Simulation summary

Calculations on crystalline InGaZnO4 (R3m) at a substitutional Ce doping level of 1.4×10²¹/cm³ (Zn-site fraction 11.1%) (gallium and zinc occupying different crystal layers, neutral dopant superlattice, r2SCAN cell parameters of the undoped host, SOC excluded) with LAK on r2SCAN geometries (remark: the same calculation in HSE06 missed its lab check) yield an optical effective mass of electrons m*_opt of 0.479 m_0 and a Drude plasma frequency of 1.98 eV.